Calculated properties

compound; symmetry; system; functional; remark; result
TiSi2; Fddd; Sc migration by the vacancy mechanism, on Ti's site, paired with a vacancy of Ti, axes a < b < c, rich limits set by the pure elements or spontaneous vacancies, ignoring other compounds; DFT-r2SCAN; "this method missed its lab check; an upper bound; diffusion in real samples may be far faster"; "activation energy of diffusion with equilibrium vacancies, Ti-rich 7.99 eV; activation energy of diffusion with equilibrium vacancies, Si-rich 6.40 eV"
PtAl2; Fm-3m; Rh migration by the vacancy mechanism, on Al's site, paired with a vacancy of Al, rich limits set by the pure elements or spontaneous vacancies, ignoring other compounds; RPBE on r2SCAN geometries; "the same calculation in r2SCAN missed its lab check; diffusion in real samples may be far faster"; "activation energy of diffusion with equilibrium vacancies, Pt-rich 1.83 eV; activation energy of diffusion with equilibrium vacancies, Al-rich 3.14 eV"